Simulation summary

C₇H₃F₂As (P2₁/m, no. 11), under 2 GPa; r²SCAN+rVV10; calculated E_g: 2.19 eV
ordered Zr₀.₇₅Ti₀.₂₅Sb (P-3m1, no. 164); r²SCAN; calculated E_g: 0.00 eV
YGaSnSi (P4/mmm, no. 123), lattice fixed to that of YGaSiGe; HSE; calculated E_g: 0.00 eV
C₈H₇ClO₂Ru (P-1, no. 2), under 2 GPa; PBEsol0; calculated E_g: 4.69 eV
Sn₂ZrPbO₆ (P4mm, no. 99); r²SCAN; calculated E_g: 2.14 eV
lithium persulfide (P6₃/mmc, no. 194); HSE; calculated E_g: 2.18 eV
In5PSb4 (Cmmm), at 3 GPa; MS-PBEl; calculated E_g: 0.00 eV
PdCu₅Sn₂ (Pmm2, no. 25); HSE12s; calculated E_g: 0.00 eV
NiPS3 (C2/m); HSE; calculated E_g: 2.83 eV; vs expt.: optical gap = 1.6 eV (monoclinic)
IrB2 (Pmmn), at 20 GPa; HSE; calculated E_g: 0.00 eV
BaPt₂B₂ (I4/mmm, no. 139); LDA; calculated E_g: 0.00 eV
TaW5Mo4 (P4/mmm), +3% biaxial strain in the (001) plane; rSCAN; calculated E_g: 0.00 eV
Co₄CuAl₅ (P4/mmm, no. 123); HSE; calculated E_g: 0.00 eV
Nb₂TiMo (P4/mmm, no. 123), uniaxially strained by -0.5% along [001]; GGA-PBEsol; calculated E_g: 0.00 eV
Pd₈In₂SnPbSb₄ (Cmmm, no. 65); HSEsol; calculated E_g: 0.00 eV
Sn5S7 (P-3m1); rev-vdW-DF2; calculated E_g: 0.00 eV